First-principles data

pirquitasite (Ag₂ZnSnS₄) (I-4, no. 82) was studied in vdW-DF-cx, where its formation energy equals -0.50 eV/atom.

Hf₂ZrTiS₈ (Pmm2, no. 25) (at 4.5 GPa) was studied in r²SCAN, where its calculated smallest direct gap equals 0.871 eV.

PdPtNi2 (P2/m) was studied in GGA-PBE, where its net magnetic moment equals 0.53 μB/atom.

h-BN was studied in r²SCAN (remark: doubtful), where its hole mass (harmonic mean over directions) equals 0.990 m_e.

Within optB88-vdW, Ca₃SnI₈ (P3m1, no. 156) is found to have a calculated smallest direct gap of 2.358 eV.

HfNb₃O₈ (Cmmm, no. 65) (uniaxial strain ε = +0.8% along [100]) was studied in GGA-PBE, where its density of states within about 0.4 eV of the Fermi level equals 0.535 states/eV per atom.

NaMgAs (P4/nmm, no. 129) (uniaxial strain ε = -1% along [100]) was studied in GGA-PBEsol (remark: doubtful), where its static dielectric constant equals 16.6.

monoclinic In₂Ge₂O₇ (at 3 GPa) was studied in PBE+D3, where its mean electron effective mass equals 0.23 m_e.

Within PBE0@PBE, Y₃AlO₆ (Cm, no. 8) (at 4 GPa) is found to have a calculated smallest direct gap of 6.414 eV.

Within SevenNet-0 (machine-learned potential), K2TaNbO6 (R-3m) is found to have a volume of 13.2 Å³/atom.

Os4Li3Si3 (C2/m) was studied in PET-MAD-S 1.6 (machine-learned potential), where its volume equals 12.1 Å³/atom.

Within GGA-PBEsol, ordered Zr₀.₅Hf₀.₅O₂ (P2₁/m, no. 11) (cell parameters taken from ZrTiO₄) (remark: doubtful) is found to have a mean electron effective mass of 1.50 m_e.

Within MACE-MPA-0 (machine-learned potential), Au₂BiGaO₄ (P-3m1, no. 164) is found to have an elastic constant C44 of 22.93 GPa, a Poisson's ratio (Hill average) of 0.409, a longitudinal speed of sound in a polycrystal of 3.514 km/s, a transverse speed of sound in a polycrystal of 1.378 km/s and an elastic Debye temperature of 186.5 K.

BaSrTi₂O₆ (Pm, no. 6) (+0.8% biaxial strain parallel to (100)) was studied in GGA-PBEsol, where its energy relative to the unstrained cell equals 0.878 meV/atom and its mean in-plane stress, positive in tension equals 1.562 GPa.

Within PBE+D2, a 2D slab of CdI₂ is found to have an electron affinity of 3.76 eV.

TaP (P-6m2, no. 187) (cell parameters taken from MoP) was studied in GGA-PBEsol, where its lowest optical phonon at the zone centre (negative if imaginary) equals 420.7 cm⁻¹.